| Compound | Symmetry | Case | Functional | Average DOS within approximately ±0.4 eV of the Fermi level [states/eV per atom] | Spin polarization near EF [%] | max. atomic spin moment ms [Bohr magnetons] | Total energy per atom referenced to zero strain [meV/atom] | ⟨σ∥⟩ (tension positive) [GPa] |
|---|---|---|---|---|---|---|---|---|
| FeCoW₂O₈ | #3 | +1% biaxial strain in the (001) plane | DFT-PBE | 0.461 | -99.70 | 3.698 | 1.229 | 2.273 |